DFT results

## surface of amorphous HfO2, initially bare, with 5.0 HCl per nm² added, recoil ejection of HfCl3 from the surface, kick along the outward normal to the group HfCl3 as a whole with ligands that it shared with its neighbours, which has 3 Hf-O and 2 Cl-Hf bonds to the surface and whose Hf lies 2.27 Å below the highest atom, 1.19 nm² cell at 0 K
r2SCAN molecular dynamics results
remark: not checked against measurements; a learned potential made the glass
estimated asymptotic outward kinetic energy of HfCl3(OH) for an initial recoil energy of 12.27 eV: 1.92 eV
estimated asymptotic outward kinetic energy of HfCl3(OH) for an initial recoil energy of 18.49 eV: 6.97 eV